Relaxed structures from a DFT study of the aqueous cleavage of the Ge-Ge bond of GeH3-GeH3 (a cluster model of germanium) by HF with H3O⁺; 3 further explicit waters, its parts already together

They can include metastable forms and fragments. Learned potentials proposed many of the starting structures.

The reactants' complex (1 F, 2 Ge, 16 H and 4 O atoms, charge +1, singlet), relaxed in B3LYP-D4 in a continuum of water:
23
pbc="F F F"
Ge -1.278 -1.384 1.113
Ge -2.935 -0.608 -0.495
F 2.574 -0.981 -1.369
O 1.037 1.511 1.522
O 0.427 0.021 -2.316
O -0.114 1.935 -0.891
O 2.95 -0.271 0.859
H -1.62 -2.808 1.597
H -1.237 -0.457 2.346
H 0.125 -1.413 0.482
H -3.02 0.933 -0.501
H -4.334 -1.164 -0.163
H -2.554 -1.07 -1.919
H 0.401 1.136 2.155
H 2.245 0.376 1.139
H 1.38 2.314 1.947
H 0.272 1.801 0.016
H 1.262 -0.412 -1.95
H -0.289 -0.638 -2.267
H 0.16 0.874 -1.658
H -1.076 2.002 -0.765
H 2.884 -1.022 1.472
H 2.737 -0.672 -0.353

The products' complex (1 F, 2 Ge, 16 H and 4 O atoms, charge +1, singlet), relaxed in B3LYP-D4 in a continuum of water:
23
pbc="F F F"
Ge -0.755 3.037 -1.136
Ge 2.185 0.154 -0.768
F -1.542 1.84 0.007
O 0.947 -3.242 0.83
O -2.266 -0.763 -0.715
O -1.046 -1.685 1.352
O -0.29 0.622 2.181
H -0.844 2.324 -2.485
H 0.655 3.178 -0.564
H -1.647 4.27 -0.989
H 2.819 -1.25 -0.715
H 2.875 0.981 -1.867
H 2.377 0.847 0.592
H -0.683 -0.805 1.74
H 0.668 -4.076 0.417
H 0.671 0.736 2.096
H 1.574 -2.847 0.202
H -2.066 0.189 -0.609
H -1.863 -1.015 -1.561
H -1.525 -1.408 0.488
H -0.259 -2.29 1.115
H -0.671 1.177 1.469
H 0.687 0.026 -1.08

An intermediate (1 F, 2 Ge, 16 H and 4 O atoms, charge +1, singlet), relaxed in B3LYP-D4 in a continuum of water:
23
pbc="F F F"
Ge 1.294 -1.733 0.648
Ge -1.511 -2.467 -0.645
F -2.074 0.962 -0.828
O 0.251 0.74 -2.253
O 1.93 2.224 -0.661
O -1.475 0.77 1.486
O 0.884 1.922 1.833
H 1.905 -0.419 0.182
H 0.749 -1.788 2.071
H 1.906 -3.017 0.101
H -1.082 -3.918 -0.455
H -1.631 -1.97 -2.081
H -2.483 -1.905 0.384
H -0.61 0.78 -1.782
H 0.515 -0.192 -2.195
H -0.126 -1.606 -0.242
H 1.342 1.707 -1.267
H 1.275 2.089 0.936
H 1.917 3.13 -1.005
H -1.815 0.87 0.172
H -1.374 -0.167 1.72
H -0.576 1.194 1.637
H 0.789 2.797 2.24
